Calculated properties

At the vdW-DF3-opt2 level, ordered TaW0.5Mo2.5N4 (#156) shows a density of states within about 0.4 eV of the Fermi energy of 0.365 states/eV per atom.